r2SCAN+rVV10 run on unsupported 6-cation-layer HfO2 (010) slab cleaved from the monoclinic P21/c phase, each surface carrying 1 added NH3 per 26 Å² (remark: not checked against measurements) finished: interlayer separation Δz between cation planes 1 and 2 (plane 1 at the surface, two-face average) = 2.589 Å, interlayer separation Δz between cation planes 2 and 3 (plane 1 at the surface, two-face average) = 2.598 Å, interlayer separation Δz between cation planes 3 and 4 (plane 1 at the surface, two-face average) = 2.587 Å
r2SCAN+rVV10 run on free-standing (011) slab of polar orthorhombic (Pca21) ZrO2 with 8 cation layers, polar along c, 1 O removed from each face per 38 Å² cell and 2 Cl added per O removed, polarity labels refer to the as-cut slab (remark: not checked against measurements; the film left that phase as it relaxed, and what it became depends on the search) finished: interlayer spacing between cation layers 1 and 2 (numbered from the positively polarized surface) = 1.526 Å, interlayer spacing between cation layers 2 and 3 (numbered from the positively polarized surface) = 1.967 Å, interlayer spacing between cation layers 3 and 4 (numbered from the positively polarized surface) = 1.716 Å, interlayer spacing between cation layers 4 and 5 (numbered from the positively polarized surface) = 1.872 Å, interlayer spacing between cation layers 5 and 6 (numbered from the positively polarized surface) = 1.716 Å, interlayer spacing between cation layers 6 and 7 (numbered from the positively polarized surface) = 1.966 Å
r2SCAN+rVV10 run on isolated slab with 6 metal-atom layers built from bulk antipolar Pbca Hf0.5Zr0.5O2 in the (100) orientation, indexing cell: 10.0 × 5.2 × 5.1 Å, cation order: alternating Hf/Zr planes, surface cell: 2×1, adsorbates: none (remark: not checked against measurements) finished: interlayer separation Δz between cation planes 1 and 2 (plane 1 at the surface, two-face average) = 2.435 Å, interlayer separation Δz between cation planes 2 and 3 (plane 1 at the surface, two-face average) = 2.683 Å, interlayer separation Δz between cation planes 3 and 4 (plane 1 at the surface, two-face average) = 2.329 Å